DFT results

Ti3Ni2Si4 (space group C2/m, #12), Ni-site Co, 1 in 8 by DFT-LDA (remark: doubtful: it includes the strain energy of another functional's geometry) -> substitution energy 0.14 eV
InGa5As3Sb3 (space group Pm), Pb substituting for Ga (site 5 of 5), 1 in 10 by GGA-PBEsol -> calculated gap between filled and empty levels 0.000 eV
Y3O (space group P6322) by DFT-LDA -> density of states within about 0.4 eV of the Fermi level 1.153 states/eV per atom
ZrPtIn (space group F-43m, #216), neutral In vacancy defect, 24-atom cell by PBEsol+SOC -> density of states within about 0.4 eV of the Fermi level 1.068 states/eV per atom
CuSbSe (space group Pnma, #62), neutral Sb vacancy defect, 24-atom cell by mBEEF -> calculated gap between filled and empty levels 0.000 eV
Fe2CoNiGe8 (space group Immm, #71) by r²SCAN -> magnetic moment 0.12 μB/atom
Ba2NbN3 (space group C2/c), (001) surface, 13.1 Å film by r²SCAN -> surface energy 0.73 J/m2
Hf5Si3 (space group P-31m, #162), Hf-site Ba (15-fold site), 1 in 30 by vdW-DF-cx -> density of states within about 0.4 eV of the Fermi level 0.537 states/eV per atom
Mg2CdZnO4(010) (space group Cm, #8), 8.3 Å film by DFT-LDA -> electron affinity 4.14 eV
TiRu5Si4(101) (space group P4/mmm, #123), 11.5 Å film by GAM -> calculated band gap 0.00 eV
Sn3Si4 (space group C2/m, #12), neutral interstitial Sn, 42-atom cell, Si-rich by r²SCAN (remark: doubtful: the cell, or its vacuum, may be too small for this result) -> formation energy 3.09 eV
NiAs-type magnesium telluride, Mg-site vanadium, 1 in 36 by HSE -> net spin moment of the cell 3 μB, largest spin moment on one atom 2.817 μB
Chevrel-phase Mo6BiSe8, Se-site P (4-fold site), 1 in 16 by DFT-LDA (remark: doubtful: the cells may differ in a second way, such as a distortion that only some of them made, so their differences needn't come from the stated change) -> density of states within about 0.4 eV of the Fermi level 0.451 states/eV per atom
Tl2PdCl3Br (space group Amm2, #38), Br-site Se, 1 in 4 by r2SCANh (remark: doubtful) -> calculated widest gap near the Fermi level 0.910 eV
ScMn3Ni8 (space group P3m1, #156), Mn-site Fe (next to 3 Mn, 12 Ni and 1 Sc), 1 in 9 by GGA-PBEsol -> lattice constant a 4.669 Å, lattice constant c 7.595 Å, mean distance from the doped site to its 16 nearest neighbours 2.739 Å, change in volume per atom -0.315 %
Rh3BSn (space group I4/mcm, #140) by rMS-RPBEl -> density of states within about 0.4 eV of the Fermi level 0.484 states/eV per atom
Sc2CF2 (space group P-3m1, #164), atomically thin sheet, 4 layers by vdW-DF3-opt1 -> calculated smallest direct gap 1.353 eV
MgSn2Sb2 (space group Cmc21), (110) surface, 9.1 Å film by HSE03 (remark: doubtful: this k-mesh is coarse for a metal) -> electron affinity 4.00 eV
Zn3GeSb4 (space group I-42m, #121) by HSE -> density of states within about 0.4 eV of the Fermi level 0.416 states/eV per atom
LaScC (space group Pmmn), (010) surface, 9.2 Å film by GGA-PBEsol -> calculated band gap 0.00 eV
Ta3W2Mo3 (space group Immm) by HSEsol -> calculated band gap 0.00 eV
CaCuAl(100) (space group I4/mmm, #139), 6.5 Å film by r²SCAN (remark: doubtful: it includes the strain energy of another functional's geometry) -> surface energy 0.97 J/m2
Ti3Ga, thin (111)-oriented layer, about 9 Å thick by optB86b-vdW+SOC -> density of states within about 0.2 eV of the Fermi level 1.528 states/eV per atom
ZnCd4SeS4 (space group P1, #1) by PET-MAD-S 1.6 (machine-learned potential) -> transverse speed of sound in a polycrystal 1.942 km/s, elastic Debye temperature 223.6 K